Calculated properties

At the r²SCAN + T-matrix and Boltzmann transport level, Cl on C's site in 4H-SiC (space group P63mc) (4H polytype, hexagonal (h) C site, charge +3, no free-carrier scattering, 1e20 defects/cm³, averaged over directions) (remark: this method missed its lab check on dopants that give free carriers; the defect's scattering is probably a little low) shows a reduction of the lattice thermal conductivity at 300 K of 47 % and an added thermal resistivity at 300 K of 2.1 m K/kW. At the ωB97M-V/SMD//B3LYP-D4 level, the aqueous cleavage of the Si-O bond of Si(OSiH3)2F-OSiH3 (a cluster model of SiO2) by HF2⁻ (3 further explicit waters, etchant at 1 mol/L, a second alternative to the lowest path found, associative path) (remark: this method missed its lab check) shows a Gibbs energy barrier at 25 °C (largest rise from the reactants or any minimum reached first) of 48.5 kJ/mol. According to r2SCAN meta-GGA, wurtzite GaN with In on 16.7% of the cation sites (stress-free, one quasi-random Ga40In8N48 cell) (remark: not checked against measurements) has a lattice constant a of 3.244 Å and a lattice constant c of 5.272 Å. According to r²SCAN-D4/SMD//B3LYP-D4 with 12 explicit outer waters, [Ru(H<sub>2</sub>O)<sub>6</sub>]³⁺(aq) + CH<sub>3</sub>O<sub>3</sub>S⁻(aq) ⇌ [Ru(CH<sub>3</sub>O<sub>3</sub>S)(H<sub>2</sub>O)<sub>5</sub>]²⁺(aq) + H<sub>2</sub>O (ligand, in any protonation state: methanesulfonate) (remark: the same calculation in ωB97M-V/SMD missed its lab check; the method's mean absolute error on like measurements is 1.9 log units) has a log10 of the binding constant at 25 °C of 0.6. At the RPBE level, substitutional Cl on the Ir site at the Σ3 (111)[1$\bar{1}$0] symmetric tilt grain boundary of CsCl-type IrAl (solute coverage of one atom per 0.62 nm²) (remark: not checked against measurements; the solute relaxes over 1 Å off that site) shows a segregation energy from a substitutional site in bulk IrAl (negative if bound) (most stable site) of -2.64 eV. According to r2SCAN meta-GGA, slip along [10-1] on the (010) plane of HfSi<sub>2</sub> (hafnium disilicide) (space group Cmcm, No. 63) (cut between planes with d = 1.55 Å, axes chosen so that b > a > c) (remark: not checked against measurements) has a unstable stacking fault energy (also relaxed sideways) of 1490 mJ/m² and a fraction of the slip at the energy's maximum (also relaxed sideways) of 0.25. According to HSE06 on r²SCAN geometries, an O atom (bonded to 1 In and 2 Ga; 3.13 Å from the defect) at an O vacancy (charge 0; the missing O was bonded to 1 In and 2 Ga; nearest metals Ga at 1.6 Å, Ga at 1.7 Å, In at 2.2 Å, In at 3.3 Å and Ga at 3.5 Å) in amorphous In-Ga oxide (In:Ga = 1:2) (remark: such values missed their lab check; a learned potential made the glass) has a quadrupole coupling C_Q of ¹⁷O of 4.78 MHz. At the HSE06 ΔSCF on r²SCAN geometries level, a pair made of a tungsten-site vacancy and a tungsten-site vacancy in 2H-tungsten diselenide (2H polytype, at the measured lattice, charge 0, atom: Se with 2 W at 2.47 to 2.54 Å, 2.5 Å from the defect) (remark: such values missed their lab check, which had only other elements) shows a core-level Se 3d binding-energy shift (relative to the perfect crystal) of -1.08 eV. At the r²SCAN+rVV10 level, polar orthorhombic (Pca21) ZrO<sub>2</sub> with Yb on 12.5% of the cation sites and compensating vacancies on 3.12% of the O sites (no applied stress, random alloy modelled by one Zr<sub>28</sub>Yb<sub>4</sub>O<sub>62</sub> SQS, single-domain, axis convention: 1 the longest axis, 3 parallel to P on the fluorite-referenced branch) (remark: not checked against measurements; uncertain, as one strain is very soft) shows a piezoelectric constant d31 of -4.1 pm/V, a piezoelectric constant d32 of -4.7 pm/V, a piezoelectric constant d15 of -18.2 pm/V and a piezoelectric constant d24 of 56.0 pm/V. At the transition-state theory with Eckart tunneling on ωB97M-V//ωB97X-D3(BJ) level, the gas-phase reaction SiCl(CH3)3 + SiF(OH)(OSiH3)2 → Si(CH3)3(OSiF(OSiH3)2) + HCl (second reactant: a molecular model of a silanol beside a fluoride; surface modeled: silica) (remark: not checked against measurements) shows a log10 of the reaction probability per collision (100 °C, high-pressure limit) of -22.2, a log10 of the reaction probability per collision (200 °C, high-pressure limit) of -19.1, a log10 of the reaction probability per collision (300 °C, high-pressure limit) of -17.1 and a log10 of the reaction probability per collision (400 °C, high-pressure limit) of -15.6. At the r²SCAN+rVV10 level, the reaction GeH4(g) → GeH3* + H* (dissociative adsorption) at the two atoms of one dimer (bare Si and bare Si) on clean Si(001)-(2×1) (2.36 nm² simulation cell) shows a zero-point correction to the activation barrier (from the adsorbed state) of -0.02 eV, a zero-point correction to the transition-state energy (relative to the separated reactants) of 0.00 eV, a zero-point correction to the adsorption energy before reaction of 0.03 eV and a zero-point correction to the reaction energy (from the separated reactants to the product) of 0.05 eV. According to LAK on r²SCAN geometries, an O atom (bonded to 4 In; 3.05 Å from the defect) at an O vacancy holding two H (charge +2; as one H on metal and a hydroxyl; the missing O was bonded to 4 In; nearest metals In at 2.0 Å, In at 2.1 Å, In at 2.7 Å, In at 2.8 Å and In at 3.8 Å) in amorphous-phase In<sub>2</sub>O<sub>3</sub> (remark: such values missed their lab check; a learned potential made the glass; the sign means little, as η is near 1) has a quadrupole coupling C_Q of ¹⁷O of -2.08 MHz. According to transition-state theory on r²SCAN+rVV10, the reaction MoOF4 → MoF4* + O* on clean Pt(111) (lateral cell area 1.07 nm², under 10 Pa of gas) (remark: this method missed its lab check on sticking probabilities; its electronic state is in doubt; the product can fall back, so it assumes a further step that takes 1 s; with estimated vibrations) has a log10 of the net rate per site in s⁻¹, ignoring competing reactions (150 °C) of -10.8, a log10 of the net rate per site in s⁻¹, ignoring competing reactions (250 °C) of -11.0, a log10 of the net rate per site in s⁻¹, ignoring competing reactions (350 °C) of -11.2 and a log10 of the net rate per site in s⁻¹, ignoring competing reactions (450 °C) of -11.3. At the r2SCAN meta-GGA level, interstitial F at the coincidence interface of NiAl(110) with Ta-terminated WC-type TaN(0001) (most stable site, one solute atom per 1.51 nm², matched at 13:20 surface cells, rotated by 16.1°, TaN strained by 1.5% and -0.6%) (remark: an idealized interface, with no sites tried inside the TaN) shows a shortest F-Ta distance from the solute of 2.03 Å, a shortest F-Al distance from the solute of 2.27 Å, a shortest F-N distance from the solute of 2.60 Å and a Voronoi volume of the F solute of 11.0 Å³. At the DD-PBE0 level, self-trapped holes (a peroxide at charge +2) in amorphous Ga-Zn oxide (Ga:Zn = 5:1) (on atoms within a few Å of an O site at the top of the valence band, originally bonded to Ga at 1.90 Å, Ga at 1.90 Å, Zn at 2.07 Å, Ga at 2.29 Å, Fermi level at the conduction band minimum, against the perfect film) (remark: a learned potential made the glass; not checked against measurements, and a related check on crystals missed; one site in one model) shows a formation energy (charge +2) of 5.98 eV. At the transition-state theory on ωB97M-V//r²SCAN+rVV10 level, the reaction O-H* + GeCl4 → O-GeCl3* + HCl on dried amorphous SiO2, with strained, exposed Si and 1.4 free OH per nm² (1.45 nm² cell, gas at 10 Pa) (remark: r2SCAN+rVV10 missed its lab check on sticking probabilities; one patch of a glass that a learned potential made; the slab has a lower form) shows a Arrhenius activation energy of the reaction from the adsorbed state (250 °C) of 1.15 eV, a log10 of the rate constant of the reaction from the adsorbed state in s⁻¹ (250 °C) of 0.4, a log10 of the reverse rate constant in s⁻¹ (250 °C) of 1.5 and a log10 of the reaction probability per collision (250 °C) of -10.6.